r2SCAN meta-GGA gives GaIn3P2Sb2 (C2) (+2% biaxial strain in the (100) plane) a longest Ga bond length in the first coordination shell of 2.680 Å and a perpendicular strain ε⊥ along the (100) normal of -2.114 %.

r2SCAN meta-GGA predicts that AlGa3PSb3 (Cm) (+2% biaxial strain in the (010) plane) has a longest Ga bond length in the first coordination shell of 2.741 Å and a perpendicular strain ε⊥ along the (010) normal of -0.985 %.